compound, system, method, remark, result
amorphous SiO2 with 4.1 OH per nm², "reaction AlH3(NMe3) → AlH3* + NMe3 (AlH3(NMe3) = trihydrido(trimethylamine)aluminium) at a full inhibitor layer of (dimethylamino)trimethylsilane (bound by SiMe3(NMe2) + H* → SiC3H9* + C2H7N; 2.8 per nm²), less one molecule per cell,, 1.45 nm² cell", HSE06-D3(BJ)//r2SCAN+rVV10, not checked against measurements; one patch of a glass that a learned potential made; the slab has a lower form, energy of the separated products relative to the separated reactants 0.46 eV
bare Cu(111), "dimethylbis(methylcyclopentadienyl)hafnium adsorbed on a full inhibitor layer of butanethiol (bound by BuSH → C4H9S* + ½ H2; 6.1 per nm²), less one molecule per cell,, 1.48 nm² cell", optB88-vdW//r2SCAN+rVV10, not checked against measurements, energy change on adsorption of the intact molecule (negative if bound) -0.92 eV
amorphous HfO₂ with 6.7 OH/nm², "reaction O-[C3H9Si]* + ZrCp(NMe2)3 → O-Zr(C5H5)(NMe2)2* + [C3H9Si]NMe2 (ZrCp(NMe2)3 = (cyclopentadienyl)tris(dimethylamido)zirconium) at a full inhibitor layer of (dimethylamino)trimethylsilane (bound by SiMe3(NMe2) + H* → SiC3H9* + C2H7N; 2.5 per nm²), less one molecule per cell,, lateral cell area 1.19 nm², under 10 Pa of gas", transition-state theory on optB88-vdW//r2SCAN+rVV10, "not checked against measurements; from a constrained structure, not a true saddle; one patch of a glass that a learned potential made; with estimated vibrations", "log10 of the surface reaction rate constant relative to the adsorbed state, k in s⁻¹, T = 250 °C -9.2"
"clean c-TaN(100), distorted", "reaction MoCl5 → MoCl4* + Cl* at a full inhibitor layer of butylphosphonic acid (bound by BuPO3H2 → PC4H10O3* + ½ H2; 5.2 per nm²), cell footprint 1.54 nm²", rev-vdW-DF2//r2SCAN+rVV10, "not checked against measurements; a structure isn't fully relaxed; from a constrained structure, not a true saddle; its electronic state is in doubt; the adsorbed precursor is ionized, so this holds only at about one per cell; the ideal slab's distortion is peculiar to this cell", activation barrier relative to the adsorbed state 5.84 eV
bare TiN(100), "reaction RuO4 → RuO3* + O* at a full inhibitor layer of iodoethane (bound by EtI → C2H5* + I*; 1.7 per nm²), less one molecule per cell,, 1.78 nm² cell", r2SCAN+rVV10, not checked against measurements; its electronic state is in doubt; other bonds change too, reaction energy from the separated reactants to the adsorbed products -8.17 eV
"a-Si₂N₂O (NH₂: 1.7 nm⁻², OH: 3.4 nm⁻², NH: 3.4 nm⁻²)", "reaction Ru(dmbd)(CO)3 → Ru(dmbd)(CO)2* + CO (Ru(dmbd)(CO)3 = tricarbonyl(2,3-dimethylbutadiene)ruthenium), lateral cell area 1.18 nm², under 10 Pa of gas", transition-state theory on rev-vdW-DF2//r2SCAN+rVV10, this method missed its lab check on sticking probabilities; its edge-sharing tetrahedra may be unusually reactive; one patch of a glass that a learned potential made; the slab has a lower form, "Arrhenius activation energy referenced to the adsorbed state at 250 °C 1.64 eV; log10 of the surface reaction rate constant relative to the adsorbed state, k in s⁻¹, T = 250 °C -2.5; log10 of the rate constant of the reverse reaction in s⁻¹ at 250 °C 10.6; log10 of the reactive sticking probability at 250 °C -15.6"
Cu2O(100) with 5.6 bridging OH per nm² (a model of copper's native oxide), "reaction butanal → butanal* (bound by its C and its O, with one of the surface's OH pulled off it and onto the C), 1.43 nm² cell", optB88-vdW//r2SCAN+rVV10, r2SCAN+rVV10 missed its lab check on barriers, activation barrier relative to the adsorbed state 0.88 eV; energy of the transition state with respect to the separated reactants 0.12 eV
"H-covered Ru(0001) (1 ML, fcc sites)", "reaction Hf(NMe2)4 → HfC8H24N4(H)* (in which its N bonds to the surface's H, with what it took from the surface in brackets; Hf(NMe2)4 = tetrakis(dimethylamido)hafnium), cell footprint 1.01 nm²", RPBE//r2SCAN+rVV10, not checked against measurements, "reaction energy from the separated reactants to the adsorbed products, with the surface annealed 0.91 eV"
"Si(100)-2×1:H, with a single H on every dimer atom", "reaction MoO2(acac)2 → MoO2(acac)* + acac* (opening one of the surface's Si-Si bonds; MoO2(acac)2 = bis(acetylacetonato)dioxomolybdenum), cell footprint 2.36 nm²", r2SCAN+rVV10, not checked against measurements, reaction energy from the separated reactants to the adsorbed products -0.32 eV
"amorphous WO₃ slab with a surface OH density of 4.1 per nm², modeling the native oxide on tungsten", "reaction C5H13O3Si* + H* → C5H14O3Si at a full inhibitor layer of trimethoxy(propyl)silane (bound by Si(nPr)(OMe)3 + H* → SiC5H13O2* + CH4O; 2.0 per nm²), cell footprint 1.46 nm²", r2SCAN+rVV10, this method missed its lab check on layers' densities and losses; one patch of a glass that a learned potential made; other bonds change too; the reference surface relaxed to a lower form, "reaction energy ΔE, products fully separated 2.54 eV; E_des of the gaseous product 1.86 eV"
pristine Mo(110), "reaction MoF6 → MoF5* + F* at a full inhibitor layer of butanethiol (bound by BuSH → C4H9S* + ½ H2; 5.9 per nm²), lateral cell area 1.54 nm², under 10 Pa of gas", transition-state theory on rev-vdW-DF2//r2SCAN+rVV10, "not checked against measurements; each molecule is taken to wait as the bound ion; from a constrained structure, not a true saddle; the adsorbed precursor is ionized, so this holds only at about one per cell; the inhibitors move aside, over an unknown barrier; the product can fall back, so it assumes a further step that takes 1 s; the top may be a constrained point on the way into the layer; with estimated vibrations", "log₁₀ of the net reaction rate per surface site (s⁻¹) at 250 °C, side reactions ignored -6.2; log₁₀ of the net reaction rate per surface site (s⁻¹) at 400 °C, side reactions ignored -7.4; log₁₀ of the net reaction rate per surface site (s⁻¹) at 550 °C, side reactions ignored -8.3"
"Ge(100)-2×1:H, with a single H on every dimer atom", "reaction Ge-H* + MoOCl4 → Ge-Cl* + MoHOCl3, cell footprint 1.28 nm²", rev-vdW-DF2//r2SCAN+rVV10, r2SCAN+rVV10 missed its lab check on barriers; an electron probably moves on adsorption, activation barrier relative to the adsorbed state 0.78 eV